First-principles data

Task: estimate the B2GP-PLYP-D3(BJ)//ωB97X-D3(BJ) result for the gas-phase dissociative ionization e⁻ + AlMe(NCO) → Al(NCO)⁺ + CH3 + 2 e⁻ (remark: not checked against measurements).
Answer: thermochemical threshold E$_{th}$(0 K) 10.51 eV

Task: estimate the transition-state theory on optB88-vdW//r²SCAN+rVV10 result for the reaction benzotriazole → C6H4N3* + H* (by N-H scission, opening one of the surface's Si-N bonds) on amorphous Si$_3$N$_4$, surface groups: 4.3 NH$_2$/nm² + 4.3 NH/nm² (1.16 nm² cell, gas at 10 Pa) (remark: r2SCAN+rVV10 missed its lab check on sticking probabilities; its edge-sharing tetrahedra may be unusually reactive; one patch of a glass that a learned potential made; the slab has a lower form; with estimated vibrations).
Answer: log10 of the forward rate constant from the adsorbed state (s⁻¹) at 250 °C 8.6